Calculated properties

HSE06@PBE predicts that an ultrathin sheet of ordered GaTe0.5Se0.5 [P-3m1] (2-layer slab) (remark: doubtful) has an electron affinity of 4.25 eV.
DFT-PBEsol predicts that the (110) surface of RhPt [P4/mmm] (7.7 Å film) has a mean distance to the nearest neighbour of 2.672 Å, a distance between the film's outermost nuclei of 5.646 Å and a shortest distance between two atoms of 2.670 Å.
DFT-PBE gives F substituting for O (F_O) (site 2 of 3) in Li2PdP2O7 [Imma] (on 1 of 14 sublattice sites) a lattice constant a of 6.447 Å, a lattice constant b of 13.22 Å, a lattice constant c of 7.641 Å, a mean distance from the doped site to its 2 nearest neighbours of 1.854 Å and a change in volume per atom of 3.868 %.
r2SCAN+D3(BJ)-ATM gives a (10-10)-cut slab of MgIn5 (thickness ≈ 10 Å, indexed as {11-20} in the underlying hexagonal cell) a density of states within about 0.2 eV of the Fermi level of 0.390 states/eV per atom.
DFT-PBEsol gives In3GaAl2P2As4 [P1] a density of 4.712 g/cm³, a mean distance to the nearest neighbour of 2.449 Å, a lattice constant a of 7.094 Å, a lattice constant b of 7.095 Å, a lattice constant c of 7.107 Å and a mean distance from In to its 4 nearest neighbours of 2.595 Å.
DFT (r2SCAN) predicts that the (001) surface of Pb3SSe2 [Immm] (13.0 Å film) has an ionization energy of 4.89 eV.
HSE06@PBE predicts that AlInN2 [R-3m] has a calculated widest gap near the Fermi level of 3.124 eV and a calculated gap between filled and empty levels of 3.124 eV. As measured, Al0.5In0.5N (alloy, wurtzite, P63mc) has an optical gap of 2.56 eV (film, sputtered on sapphire, degenerate n-type 10^20-10^21 cm-3, Burstein-Moss shifted).
LAK gives a neutral Zr vacancy (V_Zr) in anatase-type ZrO2 (supercell of 30 atoms) a calculated widest gap near the Fermi level of 3.147 eV and a calculated gap between filled and empty levels of 1.094 eV. Experimentally, ZrO2 (phase not stated) has a band gap of 5.8 eV (gate oxide).
DFT-PBE gives the (0 0 1) facet of low cristobalite (SiO2) (thickness t = 8.8 Å) a mean distance to the nearest neighbour of 1.596 Å, a distance between the film's outermost nuclei of 8.084 Å and a shortest distance between two atoms of 1.523 Å.
DFT-PBEsol predicts that the BaCdSbF (1 0 0) surface [P4/nmm] (thickness t = 9.3 Å) has a calculated smallest direct gap of 0.806 eV.
hybrid DFT (HSE06) gives a (11-20)-cut slab of ZnSe (thickness of about 8 Å, with substitution of the outermost Se by S) a calculated smallest direct gap of 3.222 eV.
DFT (r2SCAN) predicts that a neutral Se interstitial in Be4TeSe3 [P-43m] (32-atom cell) has a largest shift of a host atom of 1.103 Å.
DFT-PBEsol predicts that the ordered In0.6Al0.4P0.4As0.6 (0 1 0) surface [Cm] (thickness t = 8.3 Å) has a surface energy of 0.68 J/m2.
SevenNet-l3i5 (machine-learned potential) gives PbTi3 [P6_3/mmc] a formation energy of -0.11 eV/atom.
DFT-PBEsol predicts that the γ-LiAlO2 (0 0 1) surface (thickness t = 9.4 Å) has a calculated band gap of 3.83 eV.
HSEsol gives the InSb (1 1 0) surface (thickness t = 11.7 Å) an ionization energy of 4.98 eV. In experiments on it, the ionisation energy is 4.77 eV (single crystal, (110) face, 300 K, p-type, 5e14 cm-3, photoelectric emission).
WC gives Au substituting for Mg in HgMgSe2 [P3m1] (1 in 9) (remark: doubtful) a net spin moment of the cell of 0.477 μB and a largest spin moment on one atom of 0.094 μB.
DFT-PBEsol predicts that the ordered Ta0.5Nb0.5As0.5P0.5 (0 1 0) surface [Imm2] (thickness t = 10.2 Å) has a mean distance to the nearest neighbour of 2.512 Å, a distance between the film's outermost nuclei of 8.824 Å and a shortest distance between two atoms of 2.458 Å.
DFT (r2SCAN) predicts that an ultrathin sheet of In5GaTe3Se3 has a formation energy of -0.55 eV/atom.
DFT-PBEsol gives InGaO3 [R3c] a bulk modulus of 176 GPa.
DFT-PBE predicts that Pt4Si3Ge [Pm] has a volume of 15.8 Å³/atom.
DFT-PBE predicts that the simple cubic Ge (1 1 1) surface (thickness t = 9.2 Å) has a density of states within about 0.2 eV of the Fermi level of 0.694 states/eV per atom.
DFT-PBEsol predicts that Bi substituting for S (Bi_S) in rocksalt CdS [Fm-3m] (on 1 of 16 sublattice sites) has a substitution energy of 2.80 eV.
DFT-PBEsol gives the Co2PtPd (1 1 0) surface [Pmmm] (thickness t = 8.7 Å) a net magnetic moment of 1.15 μB/atom.